compound; system; theory; average distance between the defect P atom and 4 neighboring N atoms [Å]
beta-silicon nitride; P–Hf defect pair (P_Si–Hf_Si), +1 charge state, slightly distorted from Cs to C1 symmetry; PBEsol at r2SCAN's lattice; 1.645